Simulation summary

CuGa3As2Se2 [P-4m2] by r2SCAN+rVV10 -> crystallographic density D_x 5.47 g cm⁻³, decomposition energy ΔE_d (compound minus competing phases) 10 meV atom⁻¹, cohesive energy of the solid 3.59 eV/atom
CsCl-type MgAu by DFT (r2SCAN) -> crystallographic density D_x 10.50 g cm⁻³, decomposition energy ΔE_d (compound minus competing phases) -52 meV atom⁻¹, cohesive energy of the solid 3.18 eV/atom, density of states at the Fermi energy 0.27 per eV per atom
PbSnS2 [Pmc21] by r2SCAN+rVV10 -> crystallographic density D_x 6.42 g cm⁻³, decomposition energy ΔE_d (compound minus competing phases) -2 meV atom⁻¹, cohesive energy of the solid 3.78 eV/atom [observed: PbSnS2 (teallite, Pnma): density 6.48 g/cm³ (from X-ray cell)]
LuSnSbO6 [P312] by DFT (r2SCAN) -> crystallographic density D_x 7.73 g cm⁻³, decomposition energy ΔE_d (compound minus competing phases) 190 meV atom⁻¹, cohesive energy of the solid 5.19 eV/atom
Ti3SnN [Cmcm] by DFT (r2SCAN) -> crystallographic density D_x 6.14 g cm⁻³, decomposition energy ΔE_d (compound minus competing phases) -32 meV atom⁻¹, cohesive energy of the solid 5.50 eV/atom, density of states at the Fermi energy 0.62 per eV per atom
CuVAs2S6 [P1] by r2SCAN+rVV10 -> crystallographic density D_x 3.73 g cm⁻³, decomposition energy ΔE_d (compound minus competing phases) 149 meV atom⁻¹, cohesive energy of the solid 3.70 eV/atom
Mg2Ga2Ti2O9 [P-3c1], no spin by r2SCAN+U+rVV10 -> crystallographic density D_x 4.70 g cm⁻³
Na4OCl2 [I4/mmm] by DFT (r2SCAN) -> crystallographic density D_x 2.16 g cm⁻³, decomposition energy ΔE_d (compound minus competing phases) 17 meV atom⁻¹, cohesive energy of the solid 3.16 eV/atom
InNbO3 [R3m] by DFT (r2SCAN) -> crystallographic density D_x 6.19 g cm⁻³, decomposition energy ΔE_d (compound minus competing phases) 179 meV atom⁻¹, cohesive energy of the solid 5.63 eV/atom
RhPdAs [P4/nmm] by DFT (r2SCAN) -> crystallographic density D_x 10.12 g cm⁻³, decomposition energy ΔE_d (compound minus competing phases) -31 meV atom⁻¹, cohesive energy of the solid 4.62 eV/atom, density of states at the Fermi energy 0.14 per eV per atom
Cr2IrAl2B2 [Cmmm] by DFT (r2SCAN) -> crystallographic density D_x 8.42 g cm⁻³, decomposition energy ΔE_d (compound minus competing phases) 24 meV atom⁻¹, cohesive energy of the solid 5.40 eV/atom, density of states at the Fermi energy 0.27 per eV per atom
Ti5FeSb2 [I4/mcm] by DFT (r2SCAN) -> crystallographic density D_x 6.43 g cm⁻³, decomposition energy ΔE_d (compound minus competing phases) 28 meV atom⁻¹, cohesive energy of the solid 4.59 eV/atom, density of states at the Fermi energy 0.92 per eV per atom
ZrFe3Ge2 [P63/mmc] by DFT (r2SCAN) -> crystallographic density D_x 7.66 g cm⁻³, decomposition energy ΔE_d (compound minus competing phases) 38 meV atom⁻¹, cohesive energy of the solid 4.88 eV/atom, density of states at the Fermi energy 0.58 per eV per atom
Mn5Al [Cmmm] by DFT (r2SCAN) -> crystallographic density D_x 6.05 g cm⁻³, decomposition energy ΔE_d (compound minus competing phases) 24 meV atom⁻¹, cohesive energy of the solid 3.39 eV/atom, density of states at the Fermi energy 0.63 per eV per atom
ScZr6N8 [Fm-3m] by DFT (r2SCAN) -> crystallographic density D_x 6.25 g cm⁻³, decomposition energy ΔE_d (compound minus competing phases) 28 meV atom⁻¹, cohesive energy of the solid 7.00 eV/atom, density of states at the Fermi energy 0.16 per eV per atom
Mn3(AsO4)2 [P21/c] by r2SCAN+U -> crystallographic density D_x 4.32 g cm⁻³, decomposition energy ΔE_d (compound minus competing phases) -17 meV atom⁻¹
MgTe6O13 [R-3] by DFT (r2SCAN) -> crystallographic density D_x 5.76 g cm⁻³, decomposition energy ΔE_d (compound minus competing phases) 1 meV atom⁻¹, cohesive energy of the solid 3.89 eV/atom
LiCo4As12 [Im-3] by DFT (r2SCAN) -> crystallographic density D_x 6.76 g cm⁻³, decomposition energy ΔE_d (compound minus competing phases) 43 meV atom⁻¹, cohesive energy of the solid 3.50 eV/atom, density of states at the Fermi energy 0.41 per eV per atom
Ra2IrO5 [Pnma] by r2SCAN+rVV10 -> crystallographic density D_x 9.57 g cm⁻³, decomposition energy ΔE_d (compound minus competing phases) -23 meV atom⁻¹, cohesive energy of the solid 5.19 eV/atom
AgCd2GaSe4 [I-42m] by r2SCAN+rVV10 -> crystallographic density D_x 5.65 g cm⁻³, decomposition energy ΔE_d (compound minus competing phases) 2 meV atom⁻¹, cohesive energy of the solid 3.08 eV/atom [observed: AgCd2GaSe4 (orthorhombic wurtzite superstructure): density 5.763 g/cm³ (calculated from lattice parameters)]
Sr2AuSb [Fm-3m] by DFT (r2SCAN) -> crystallographic density D_x 6.69 g cm⁻³, cohesive energy of the solid 3.46 eV/atom
SrZn2As2 [P-3m1] by DFT (r2SCAN) -> crystallographic density D_x 5.47 g cm⁻³, decomposition energy ΔE_d (compound minus competing phases) -91 meV atom⁻¹, cohesive energy of the solid 2.91 eV/atom
Zr2Rh6B [Fm-3m] by DFT (r2SCAN) -> crystallographic density D_x 10.46 g cm⁻³, decomposition energy ΔE_d (compound minus competing phases) -110 meV atom⁻¹, cohesive energy of the solid 6.46 eV/atom, density of states at the Fermi energy 0.66 per eV per atom
SiSeS [P21/c] by r2SCAN+rVV10 -> crystallographic density D_x 3.08 g cm⁻³, decomposition energy ΔE_d (compound minus competing phases) 5 meV atom⁻¹, cohesive energy of the solid 4.15 eV/atom [observed: SiSeS (phase not stated): density 2.63 g/cm³ (orthorhombic, shock-synthesised)]